At the DFT (r2SCAN) level, SrPdIn$_2$Ge (I4mm) shows a formation enthalpy of -0.63 eV per atom. At the r²SCAN+rVV10 level, Au(AsF$_6$)F (P2$_1$/c) shows a formation enthalpy of -1.85 eV per atom. According to DFT (r2SCAN), MgZr$_2$Co$_2$ (Immm) has a formation enthalpy of -0.11 eV per atom. At the DFT (r2SCAN) level, La$_5$Ga$_2$Ge (I4/mcm) shows a formation enthalpy of -0.64 eV per atom. According to DFT (r2SCAN), TiV12Mo6 (P-1) has a formation enthalpy of -0.07 eV per atom. At the r²SCAN+rVV10 level, Cs$_2$Li$_2$HfSe$_4$ (C222) shows a formation enthalpy of -1.54 eV per atom. According to r²SCAN+rVV10, Cu2Pt(NH3)2(CN)6 (P-3m1) has a formation enthalpy of 0.09 eV per atom. According to r²SCAN+rVV10, TlEu2S3 (P-3m1) has a formation enthalpy of -1.85 eV per atom. At the r²SCAN+rVV10 level, HgHfS2 (P3m1) shows a formation enthalpy of -1.30 eV per atom. At the r²SCAN+U level, NiTiTaO6 (P42nm) shows a formation enthalpy of -2.56 eV per atom. According to DFT (r2SCAN), VCoRhGa (F$\bar{4}$3m) has a formation enthalpy of -0.46 eV per atom. At the r²SCAN+rVV10 level, SmH$_2$I (R$\bar{3}$m) shows a formation enthalpy of -1.08 eV per atom. According to DFT (r2SCAN), EuRu(PO$_4$)$_2$ (C2/m) has a formation enthalpy of -2.37 eV per atom. At the r²SCAN+rVV10 level, RbInOSe (Pmc2$_1$) shows a formation enthalpy of -1.37 eV per atom. At the DFT (r2SCAN) level, Ba2Pd2Au (Immm) shows a formation enthalpy of -0.67 eV per atom. At the r²SCAN+rVV10 level, C$_{10}$H$_{18}$O$_3$ (P$\bar{1}$) shows a formation enthalpy of -0.35 eV per atom. According to r²SCAN+U+rVV10, Fe2PoBr8 (C2/m) has a formation enthalpy of -0.59 eV per atom. According to r²SCAN+rVV10, CuAlSe$_2$ (P4$_2$/m) has a formation enthalpy of -0.59 eV per atom. According to DFT (r2SCAN), Sc$_4$CSe$_3$ (Cmmm) has a formation enthalpy of -1.61 eV per atom. According to DFT (r2SCAN), CaZnSn (P6$_3$/mmc) has a formation enthalpy of -0.57 eV per atom. At the DFT (r2SCAN) level, Sc$_2$ZnAl$_3$ (R$\bar{3}$m) shows a formation enthalpy of -0.51 eV per atom. At the DFT (r2SCAN) level, La$_3$AgAl$_3$Si$_2$ (P$\bar{6}$2m) shows a formation enthalpy of -0.56 eV per atom. According to DFT (r2SCAN), PrCuGe$_2$ (Cmcm) has a formation enthalpy of -0.64 eV per atom. At the DFT (r2SCAN) level, Fe$_2$Pd$_5$Pt (Pbam) shows a formation enthalpy of -0.18 eV per atom. At the DFT (r2SCAN) level, PdAu$_6$In$_2$ (C2/m) shows a formation enthalpy of -0.20 eV per atom. According to r²SCAN+U, KCaUCl$_6$ (P$\bar{3}$1c) has a formation enthalpy of -2.41 eV per atom. According to DFT (r2SCAN), Y$_{12}$Fe$_3$In$_2$ (I4/mmm) has a formation enthalpy of -0.15 eV per atom. According to r²SCAN+rVV10, C2H3O7PU (P21/c) has a formation enthalpy of -1.80 eV per atom. According to DFT (r2SCAN), CrRh4Pt4 (I4/mmm) has a formation enthalpy of -0.15 eV per atom. According to DFT (r2SCAN), Y$_2$GeP (Cmcm) has a formation enthalpy of -1.42 eV per atom. At the r²SCAN+rVV10 level, Tl$_2$CrNpSe$_4$ (P2/m) shows a formation enthalpy of -0.97 eV per atom. According to DFT (r2SCAN), EuAu$_2$(SO$_4$)$_4$ (C2/m) has a formation enthalpy of -1.38 eV per atom.